Calculated properties

clean Ir(111) surface, C atom (bonded to 2 O and C) of intact adsorbed EtCOOH, adsorbate coverage of 0.98 per nm²
functional: PBEsol ΔSCF on r2SCAN+rVV10 geometries
remark: not checked against measurements
core-level C 1s binding-energy shift (relative to C bonded to 2 O and C in gaseous EtCOOH, after adding the adsorbate-free surface's work function): -1.73 eV

reaction YCl2(NCO)(g) + e⁻ → YCl(NCO)⁻(g) + Cl(g)
functional: CCSD(T)//ωB97X-D3(BJ)
remark: not checked against measurements
thermochemical threshold energy at 0 K: 3.58 eV

zinc-blende GaP (F-43m), vacancy of Ga, charge -2, spin 1/2, about C3v symmetry, nucleus: P with 4 Ga at 2.36 to 2.39 Å, 3.83 Å from the atom with the most spin, mean of 3 alike
functional: DD-PBE0 on HSE06 geometries
remark: the isotropic part lacks core polarization
isotropic ³¹P hyperfine coupling a: 38.5 MHz
axial ³¹P hyperfine coupling b (A∥ = a + 2b): 16.7 MHz

the reaction Mo(NH2)I2* → MoI2* + NH2* on Mo/N-terminated β-Mo2N(001)
functional: harmonic transition-state theory on RPBE//rev-vdW-DF2
remark: the program warned about an electronic state; the barrier may be far too high, as the path may not begin at the reactant's lowest pose
log10 of the forward rate constant in s⁻¹ (200 °C): 6.0
log10 of the forward rate constant in s⁻¹ (300 °C): 7.3
log10 of the forward rate constant in s⁻¹ (400 °C): 8.2
log10 of the backward rate constant in s⁻¹ (300 °C, per site at unit coverages): 9.6

cubic Dy2O3 (Ia-3, No. 206), H interstitial (H_i), chemical potentials referenced to the elemental phases
functional: rev-vdW-DF2 with HSE06 band edges
remark: a lower state may be missing; the guest's 4f shell is frozen; not checked against measurements
formation energy with Fermi level in mid gap: 0.16 eV
most stable charge with Fermi level in mid gap: 1 e

gas-phase reaction Hf(tBu)Cl3 → HfCl3 + tBu
functional: CCSD(T)//PBE0-D3(BJ)
remark: not checked against measurements
bond dissociation enthalpy at 298 K: 284.0 kJ/mol

the reaction SiIOH* → SiOH* + I* on Si-terminated hexagonal MoSi2(10-11)
functional: harmonic transition-state theory on r2SCAN+rVV10//rev-vdW-DF2
remark: the same calculation in rev-vdW-DF2 missed its lab check on barriers; the surface itself rearranges; the saddle has no imaginary mode on a rigid slab; the barrier may be too low, as DFT didn't follow the whole path
log10 of the backward rate constant in s⁻¹ (300 °C, per site at unit coverages): 4.5

gas-phase dissociative ionization e⁻ + ZrCpCl3 → ZrCl3⁺ + Cp + 2 e⁻
functional: r2SCAN-D4//ωB97X-D3(BJ)
remark: not checked against measurements
thermochemical threshold energy at 0 K: 11.81 eV

aminated m-HfO2(001) slab carrying bridge-bonded NH2 (3.8 nm⁻²) and bridge-bonded OH (3.8 nm⁻²), reaction NH2* + BuSH → SBu* + NH3 (BuSH = butanethiol), simulation cell cross-section 1.06 nm²
functional: ωB97M-V//r2SCAN+rVV10
remark: not checked against measurements; the slab has a lower form
reaction energy (from the separated reactants to the adsorbed products): -0.62 eV
reaction energy (from the separated reactants to the separated products): -0.08 eV
reaction energy (from the separated reactants to the separated products, with the surface annealed): -0.25 eV
desorption energy of the gaseous product: 0.54 eV

clean Ge(001)-(2×1), reaction H2O(g) → OH* + H* (dissociative adsorption) at neighbouring atoms of two dimers in one row (bare Ge and bare Ge), periodic surface cell, 2.56 nm²
functional: transition-state theory on r2SCAN+rVV10
remark: this method missed its lab check on barriers
log10 of the rate of crossing the barrier in s⁻¹ (from the gas at 1 Torr, per free site, 300 °C): 1.4
log10 of the rate of crossing the barrier in s⁻¹ (from the gas at 1 Torr, per free site, 400 °C): 1.5
log10 of the rate of crossing the barrier in s⁻¹ (from the gas at 1 Torr, per free site, 500 °C): 1.6
log10 of the rate constant of crossing the barrier in s⁻¹ (from the adsorbed state, 300 °C): 6.3
log10 of the rate constant of crossing the barrier in s⁻¹ (from the adsorbed state, 400 °C): 7.1
log10 of the rate constant of crossing the barrier in s⁻¹ (from the adsorbed state, 500 °C): 7.7

amorphous Si42C10O64 cell representing H-free SiOC with 9 at.% C, reaction Si-C + HF → Si-F + H-C of one molecule with one Si-C bond, for one 2.05 Å bond picked to give a low-energy transition state, where C bonded to 4 Si (at 100°, 101° and 113° to the bond) is displaced from Si bonded to 2 O and 2 C
functional: r2SCAN+rVV10
remark: the glass is a bond-switching model
zero-point correction to the energy of the molecule beside the bond before it reacts (relative to the free gas and the empty glass): 0.07 eV
zero-point correction to the transition-state energy (relative to the free gas and the empty glass): 0.02 eV
zero-point correction to the reaction energy (from the free gas and the empty glass): 0.14 eV

t-ZrO2 (101) slab in vacuum (P42/nmc, 5 cation layers), top and bottom surfaces each with 4 H2O added per 45 Å², Miller indices of the 3.6 × 3.6 × 5.2 Å cell
functional: PBEsol on r2SCAN+rVV10 geometries
remark: not checked against measurements; sensitive to the arrangement of H
magnitude of the difference between its faces' vacuum levels: 0.00 eV

gas-phase dissociative electron attachment e⁻ + BMe3(NCMe) → BMe2(NCMe)⁻ + CH3, NCMe: acetonitrile
functional: CCSD(T)//ωB97X-D3(BJ)
remark: not checked against measurements
thermochemical threshold energy at 0 K: 1.86 eV

gaseous CoBr(CO)3⁺, doublet, cation of: bromotricarbonylcobalt
functional: r2SCAN-D4//ωB97X-D3(BJ)
remark: a ground state's spin is unsure
electronic energy of the quartet relative to the doublet: 0.31 eV

antipolar orthorhombic (Pbca) Hf0.5Zr0.5O2 with Ca on 3.12% of the cation sites and compensating vacancies on 1.56% of the O sites, clamped to the polar phase's (111) plane at +3% biaxial strain, in its own lowest orientation, one quasi-random Zr16Hf15CaO63 cell
functional: HSE06 on r2SCAN+rVV10 geometries
remark: not checked against measurements
energy relative to the polar Pca21 film: 6.7 meV per formula unit

In-Ga-O in the amorphous phase (In:Ga at. ratio 1:5), 12 O atoms (those within 4 Å of the defect) at an O vacancy (charge +2; the missing O was bonded to 3 Ga; nearest metals Ga at 2.0 Å, Ga at 2.1 Å, Ga at 2.5 Å, In at 3.0 Å and Ga at 3.3 Å)
functional: r²SCAN
remark: not checked against measurements; a learned potential made the glass; without the cell's charged background, about 0.2 eV higher per unit of positive charge
mean initial-state O 1s binding-energy shift (relative to the same atoms without the defect): 0.22 eV

adsorbed C2H4 on Si-terminated C54-TiSi2(111)
functional: rev-vdW-DF2
remark: this method missed its lab check on binding energies
harmonic free energy of adsorption at 10 Pa (200 °C): 0.40 eV
harmonic free energy of adsorption at 10 Pa (300 °C): 0.66 eV
harmonic free energy of adsorption at 10 Pa (400 °C): 0.91 eV

Mo(110)-(2×1)-O (θ = 1/2, 3-fold hollow sites), C atom (bonded to H, 2 C and Hf; one of 5 alike) of intact adsorbed HfCp(NMe2)3, adsorbate coverage of 0.89 per nm²
functional: r2SCAN ΔSCF on r2SCAN+rVV10 geometries
remark: not checked against measurements; at best metastable, as a reacted form is lower
initial-state part of the C 1s shift (relative to C bonded to H, 2 C and Hf in gaseous HfCp(NMe2)3, after adding the adsorbate-free surface's work function): 1.47 eV

Si(OEt)4 adsorbed on bare anatase TiO2(101), associative (non-dissociative) adsorption at 0.52 nm⁻²
functional: r2SCAN+rVV10
remark: not checked against measurements; at best metastable, as a reacted form is lower in r2SCAN+rVV10
adsorption energy (negative if bound): -1.75 eV

ZrO2 in the monoclinic P21/c phase, Ta substituting on 6.25% of cation sites and N on 3.12% of anion sites, zero stress, one Zr30Ta2O62N2 special quasirandom structure (SQS)
functional: r²SCAN
remark: not checked against measurements
mean optical permittivity: 5.01

1L WS2 covered by amorphous HfO2, Hf atom (bonded to 6 O at 1.95 to 2.43 Å; 2.0 Å from the defect's centre; 2.2 Å into the amorphous HfO2 from the interface) at an O dangling bond (backed by two Hf) (charge -1; 1.2 Å into the amorphous HfO2 from the interface) in a stack
functional: r2SCAN ΔSCF on HSE06+D3(BJ) geometries
remark: atoms' shifts narrowly missed their lab check; one small model of the interface; the frozen core made Hf's shifts 21% too large in test molecules
core-level Hf 4f binding-energy shift (relative to the mean line inside the amorphous HfO2 without the defect): -0.58 eV

a shorted capacitor of tetragonal (P42/nmc) ZrO2 (100) between Ti-ended TiN(111) electrodes, 8 cation planes thick, clamped to the polar phase's lattice, pseudocubic indices, fourfold axis in the plane along the polar phase's long axis, rock-salt TiN strained to fit the film, abrupt single-domain model
functional: r2SCAN+rVV10
remark: not checked against measurements
energy relative to the same capacitor with a polar film: -2 meV per formula unit

gas-phase dissociative ionization e⁻ + AlMe3(NMe3) → AlMe3⁺ + NMe3 + 2 e⁻
functional: B2GP-PLYP-D3(BJ)//ωB97X-D3(BJ)
remark: not checked against measurements
thermochemical threshold energy at 0 K: 10.04 eV

aqueous conversion of [Cu(C2H3N3)(H2O)5]²⁺ (octahedral, doublet, ligand bound by 1 ring N, protonated at ring N) to [Cu(C2H3N3)(H2O)4]²⁺ (square pyramidal, doublet, ligand bound by 1 ring N, protonated at ring N), balanced by liquid water; ligand, in any protonation state: 1,2,3-triazole
functional: ωB97M-V/SMD//B3LYP-D4 with no outer waters
remark: not checked against measurements
standard Gibbs energy change at 25 °C: 8.6 kJ/mol